{"compound": "BaAuAl2Si", "space_group": "I4mm", "method": "r2SCAN", "mean atomic volume [Å³/atom]": 21.8}
{"compound": "hexagonal Al2MnSc6", "space_group": "P-62m", "method": "r2SCAN", "formation energy per atom [eV per atom]": -0.23}
{"compound": "monoclinic Rh2Ba6As", "space_group": "C2/m", "method": "r2SCAN+rVV10", "slope of ln(magnetic moment) vs. ln(volume)": -1.80, "K [GPa]": 25.6}
{"compound": "AgPd3F9", "space_group": "C2/c", "method": "r2SCAN", "silver 4d density of states at the Fermi energy per eV per silver atom": 0.12, "palladium 4d density of states at the Fermi energy per eV per palladium atom": 0.40, "fluorine 2p density of states at the Fermi energy per eV per fluorine atom": 0.071}
{"compound": "orthorhombic NiNb3B7", "space_group": "Cmcm", "method": "r2SCAN", "optical absorption per unit volume of a small spherical particle in water between 400 and 700 nm [μm²/μm³]": 15, "optical absorption per unit volume of a small spherical particle in water between 700 and 1350 nm [μm²/μm³]": 4.1}
{"compound": "monoclinic In3AuMg6", "space_group": "P21/m", "method": "r2SCAN", "mean atomic volume [Å³/atom]": 21.5}
{"compound": "orthorhombic AlGaBa3Ge2", "space_group": "Imm2", "method": "r2SCAN", "CIELAB lightness": 71, "a* coordinate in CIELAB color space": 1, "b* coordinate in CIELAB colour space": -3, "CIELAB chroma C*": 4}
{"compound": "trigonal Ga3CuGd2", "space_group": "P3m1", "method": "r2SCAN", "net spin moment [μB per atom]": 0.00}